DFT results

[r2SCAN+rVV10] Ga3RhN20O56(11-1) surface (P1, No. 1) (remark: perhaps lowered by a distortion): surface formation energy = 0.23 J/m²
[r2SCAN meta-GGA] HfWSi (P-62m), (11-21) surface: surface formation energy = 2.41 J/m²
[r2SCAN meta-GGA] V47HfN24(110) surface (Cm, No. 8): surface formation energy = 3.01 J/m²
[r2SCAN meta-GGA] filled skutterudite Ru4CaAs12(110) surface: surface formation energy = 1.13 J/m²